Computed values

When ordered Ba$_2$NI$_{0.2}$Br$_{0.8}$ [No. 166] is calculated with r²SCAN+rVV10, the E$_{hull}$ is 1 meV per atom, the E$_{coh}$ is 4.14 eV/atom, the ρ is 5.36 g/cm³ and the ΔH$_f$ (incl. SOC) is -1.456 eV/atom.